Compound  Space group  Functional  V/N [A^3/atom]
V3Pd2Pt  P4/mmm  GGA-PBEsol  14